KPd3Bi4 in P-3m1; r2SCAN+rVV10; highest plasma frequency of any direction: 4.76 eV; difference between the highest and the lowest plasma frequency: 2.93 eV
KRh2As2 in I4/mmm; r2SCAN+rVV10; highest plasma frequency of any direction: 4.08 eV; difference between the highest and the lowest plasma frequency: 2.51 eV
KAu5 in P6/mmm; r2SCAN+rVV10; highest plasma frequency of any direction: 6.68 eV; difference between the highest and the lowest plasma frequency: 1.64 eV
Ca2Si2I in P6_3/mmc; r2SCAN+rVV10; highest plasma frequency of any direction: 4.97 eV; difference between the highest and the lowest plasma frequency: 4.00 eV